Simulation summary

As1 Mn2 P1 Pt10 (space group #139) was studied in SevenNet-l3i5 (machine-learned potential), where its volume equals 15.7 Å³/atom.